| formula | system | functional | remark | result |
|---|---|---|---|---|
| loss of one H atom from adsorbed PH2 to the surface, forming PH* and H*, on Al-terminated CuAl2(001) (θ phase) | - | r2SCAN+rVV10//rev-vdW-DF2 | not checked against measurements | ΔEr (each adsorbed species calculated separately) -0.48 eV |
| adlayer of acac on Ni-terminated δ-Ni2Si(100) (axes b < a < c) | 1.57 nm² cell, acac: acetylacetonate | r2SCAN+rVV10//rev-vdW-DF2 | not checked against measurements | coverage-dependent average formation energy per adsorbate, θ = 0.6 nm⁻², relative to CH4, H2O and H2 in the gas phase 4.46 eV; coverage-dependent average formation energy per adsorbate, θ = 1.3 nm⁻², relative to CH4, H2O and H2 in the gas phase 4.44 eV; coverage-dependent average formation energy per adsorbate, θ = 1.9 nm⁻², relative to CH4, H2O and H2 in the gas phase 4.41 eV; coverage-dependent average formation energy per adsorbate, θ = 3.2 nm⁻², relative to CH4, H2O and H2 in the gas phase 4.80 eV; coverage-dependent average formation energy per adsorbate, θ = 3.8 nm⁻², relative to CH4, H2O and H2 in the gas phase 4.91 eV; coverage-dependent average formation energy per adsorbate, θ = 4.5 nm⁻², relative to CH4, H2O and H2 in the gas phase 5.30 eV |
| *SiHN(C(CH3)(NCH3))(CH3) → *SiN(C(CH3)(NCH3))(CH3) + *H over Ru(10-11) | - | RPBE//rev-vdW-DF2 | not checked against measurements | ΔEr (each adsorbed species calculated separately) -0.48 eV |
| hydroxyl-covered monoclinic HfO2(-111) with OH densities of 2.3 nm⁻² (terminal) and 2.3 nm⁻² (bridging) | C atom (bonded to 2 O and C) of intact adsorbed tBuCOOH, coverage 0.76 per nm² | PBEsol ΔSCF on r2SCAN+rVV10 geometries | not checked against measurements; at best metastable, as a reacted form is lower; less sure, as electrons probably drifted into a level that the hole pulls down | core-level C 1s binding-energy shift (relative to C bonded to 2 O and C in gaseous tBuCOOH) -0.79 eV |
| Ni/Si-terminated NiSi(111) with H in a subsurface interstitial position | axes b < a < c, the most weakly bound atom of an adsorbed layer of 10.4 H atoms/nm² (8 per cell), with the others left on the surface, most stable site up to 2.15 Å deep | rev-vdW-DF2 | - | H z-coordinate relative to the top atoms of the clean slab (positive towards vacuum) -0.83 Å; nearest H–Ni separation 1.62 Å; nearest-neighbor H–H distance between this atom and the rest of the layer 2.23 Å; Bader charge on H -0.23 e |
| an extra Co atom in amorphous Al2O3 | charge -1, Fermi level at mid-gap, mean over cells' lowest sites | HSE06 on r2SCAN geometries | not checked against measurements; a learned potential made the glass; the glass settled further in some cells | solution energy relative to a free Co atom 0.84 eV |
| polar o-phase (Pca21) HfO2 containing uncompensated O vacancies at a site concentration of 6.25% | stress-free, Hf32O60 cell, uniform polarization reversal through the tetragonal structure | r2SCAN+rVV10 | - | anion switching displacement relative to the cations (mean) 0.637 Å; path-averaged dynamical charge of the anion -1.94 e |
| clean (001) surface of C54-type TiSi2 | RuO4 adsorbed, 1.57 nm² cell | r2SCAN+rVV10 | not checked against measurements; includes a rearrangement of the surface; the adsorbed molecule has a nearly broken bond; the slab has a lower form | adsorption energy for molecular (undissociated) adsorption, negative if favorable -7.48 eV |
| GaH2⁺ + Cl + 2e⁻ channel in electron ionization of gaseous GaH2Cl | - | PBE0-D3(BJ)//ωB97X-D3(BJ) | not checked against measurements | thermochemical onset at 0 K 11.55 eV |
| GeBr4 on hydroxylated α-Al2O3(0001) with 15.3 bridging OH per nm² | coverage 0.73 per nm², intact | RPBE-D3//r2SCAN+rVV10 | not checked against measurements | adsorption energy, defined as E(adsorbate/surface) − E(surface) − E(free adsorbate) -0.60 eV |
| reaction Ni(iPr-dad)* → Ni(CH3CH(CH3)NCHCHNC(CH3)CH3)* + H* on Ni(111) | iPr-dad: 1,4-diisopropyl-1,4-diazabutadiene | rev-vdW-DF2 | - | C-H bond length in the transition state (breaking bond) 1.60 Å; TS imaginary mode frequency with a frozen slab (absolute value) 911 cm-1; q_Bader(ads) at the TS -0.16 e; E_ZPE(TS) − E_ZPE(IS) -0.20 eV |
| slab model of the tetragonal Hf0.5Zr0.5O2 (001) surface (P42/nmc, free-standing, 6 cation layers) | indexed on a 3.6 × 3.6 × 5.2 Å cell, Hf and Zr in alternate planes, with 1 NH3 taken up on each face per 26 Å² cell | r2SCAN+rVV10 | not checked against measurements; the film left that phase as it relaxed, and what it became depends on the search; sensitive to the arrangement of H; the k-mesh can miss a band edge | ionization energy averaged over both surfaces 5.34 eV; mean electron affinity of the two faces 0.77 eV; theoretical band gap Eg (counting any surface states) 4.57 eV |